Task: estimate the PBEsol result for orthorhombic TiPdSi₂ (Pmn2₁) (uniaxial strain ∥ [001]: +1%, transverse dimensions constant).
Answer: mean nearest-neighbour distance 2.531 Å, d_min(Si–first shell) 2.510 Å and maximum first-shell bond length around silicon 3.238 Å

Q: What does r2SCAN give for a 2D sheet of WSSe (isotropic in-plane strain of -1.6%)?
A: The mean nearest-neighbour distance is 2.444 Å, the thickness between the outermost atoms is 3.260 Å, the d_min(W–first shell) is 2.406 Å and the maximum first-shell bond length around tungsten is 2.520 Å.

Q: What does PBE give for rhombohedral AgScO₂ (R3̄m) (with the lattice vectors of AgInO₂)?
A: The mean nearest-neighbour distance is 2.159 Å and the avg. NN distance at the Sc site (6 neighbors) is 2.187 Å.

Q: What does PBEsol give for tetragonal ZrNbF₆ (I4/mmm) (with the lattice vectors of ZrVF₆)?
A: The mean nearest-neighbour distance is 2.018 Å and the avg. NN distance at the Nb site (6 neighbors) is 2.017 Å.

Task: estimate the PBE result for InGaAsSb (R3m) (+3.6% biaxial strain in the (0001) plane, other dimensions held).
Answer: mean nearest-neighbour distance 2.711 Å, d_min(Sb–first shell) 2.722 Å and maximum first-shell bond length around antimony 2.841 Å

Task: estimate the PBE result for trigonal LaLuO₃ (lanthanum lutetium oxide) (P3m1) ([0001]–[11̄00] shear strain: +2.25%).
Answer: mean nearest-neighbour distance 2.273 Å, d_min(O–first shell) 2.143 Å and maximum first-shell bond length around oxygen 3.142 Å

Task: estimate the r2SCAN result for TiAl2 (Cmmm) (on the lattice of MoAl2).
Answer: mean nearest-neighbour distance 2.683 Å and avg. NN distance at the Ti site (10 neighbors) 2.730 Å

Task: estimate the PBEsol result for tetragonal Sr₂TiSnO₆ (P4/mmm) (uniaxial strain ∥ [100]: +1%, transverse dimensions constant).
Answer: mean nearest-neighbour distance 2.135 Å, d_min(Sr–first shell) 2.811 Å and maximum first-shell bond length around strontium 2.839 Å

Task: estimate the r2SCAN result for trigonal Zn₂SSe (P3m1) (+2.25% biaxial (0001) strain at constant perpendicular cell length).
Answer: mean nearest-neighbour distance 2.395 Å, d_min(Zn–first shell) 2.355 Å and maximum first-shell bond length around zinc 2.479 Å

Task: estimate the PBE+D3(BJ) result for rhombohedral BiSb₃S₂Te₄ (R3m) (+2.4% biaxial (001) strain at constant perpendicular cell length).
Answer: mean nearest-neighbour distance 2.947 Å, d_min(S–first shell) 2.751 Å and maximum first-shell bond length around sulfur 2.799 Å

Task: estimate the PBE result for 8H-SiC (P63mc) (+1.5% biaxial strain in the (0001) plane, other dimensions held).
Answer: mean nearest-neighbour distance 1.909 Å, d_min(C–first shell) 1.907 Å and maximum first-shell bond length around carbon 1.923 Å

Q: What does PBE give for a 2D sheet of Bi₃InSe₃Te₃?
A: The mean nearest-neighbour distance is 2.897 Å, the thickness between the outermost atoms is 7.446 Å, the a-axis lattice constant is 4.241 Å, the unit cell dimension b is 7.484 Å and the avg. NN distance at the In site (6 neighbors) is 3.094 Å.

Q: What does PBEsol give for rhombohedral Hf₄ZrC₅ (R3̄m) (-2.25% biaxial (0001) strain at constant perpendicular cell length)?
A: The mean nearest-neighbour distance is 2.272 Å, the d_min(Hf–first shell) is 2.268 Å and the maximum first-shell bond length around hafnium is 2.272 Å.

Q: What does PBE give for a 2D sheet of HfZrMoSe₆?
A: The mean nearest-neighbour distance is 2.628 Å, the thickness between the outermost atoms is 3.226 Å, the a-axis lattice constant is 6.333 Å and the avg. NN distance at the Mo site (6 neighbors) is 2.613 Å.

Q: What does PBEsol give for orthorhombic Sr₂HfTiO₆ (Pmm2) (uniaxial strain ∥ [100]: +2.25%, transverse dimensions constant)?
A: The mean nearest-neighbour distance is 2.095 Å, the d_min(Ti–first shell) is 1.830 Å and the maximum first-shell bond length around titanium is 2.228 Å.

Task: estimate the PBEsol result for cubic Nb₄AlTe₈ (F4̄3m) (+3% biaxial (111) strain at constant perpendicular cell length).
Answer: mean nearest-neighbour distance 2.702 Å, d_min(Te–first shell) 2.673 Å and maximum first-shell bond length around tellurium 3.044 Å

Task: estimate the PBE result for monoclinic WPtPd₂Si₄ (Pm) (with the lattice vectors of CoPtPd₂Si₄).
Answer: mean nearest-neighbour distance 2.442 Å and avg. NN distance at the W site (6 neighbors) 2.480 Å

Q: What does PBE give for monoclinic SnZrGe₂Si₂N₈ (Pm) (+3% biaxial (010) strain at constant perpendicular cell length)?
A: The mean nearest-neighbour distance is 1.862 Å, the d_min(Sn–first shell) is 2.021 Å and the maximum first-shell bond length around tin is 2.094 Å.

Task: estimate the PBE result for monoclinic K₄P₃I₃ (Cm) (with the lattice vectors of K₄P₃Br₃).
Answer: mean nearest-neighbour distance 2.914 Å and avg. NN distance at the I site (4 neighbors) 3.422 Å

Q: What does PBE give for tetragonal LaZnPO (P4/nmm) (+1% biaxial (100) strain at constant perpendicular cell length)?
A: The mean nearest-neighbour distance is 2.438 Å, the d_min(O–first shell) is 2.376 Å and the maximum first-shell bond length around oxygen is 2.388 Å.

Q: What does PBEsol give for a 2D sheet of Al₂TeSe?
A: The mean nearest-neighbour distance is 2.550 Å, the thickness between the outermost atoms is 5.030 Å, the a-axis lattice constant is 3.894 Å and the avg. NN distance at the Al site (4 neighbors) is 2.566 Å.

Q: What does r2SCAN give for rhombohedral TlSbO₃ (R3̄) (with the lattice vectors of BiSbO₃)?
A: The mean nearest-neighbour distance is 2.107 Å and the avg. NN distance at the Tl site (6 neighbors) is 2.388 Å.

Q: What does PBE give for monoclinic MnFeGa₂F₁₀ (C2/m) (+3% biaxial (001) strain at constant perpendicular cell length)?
A: The mean nearest-neighbour distance is 1.936 Å, the d_min(Fe–first shell) is 1.940 Å and the maximum first-shell bond length around iron is 1.940 Å.

Q: What does r2SCAN give for monoclinic Ti₄V₃N₇ (C2/m) (uniaxial strain ∥ [100]: +2%, transverse dimensions constant)?
A: The mean nearest-neighbour distance is 2.064 Å, the d_min(N–first shell) is 2.019 Å and the maximum first-shell bond length around nitrogen is 2.203 Å.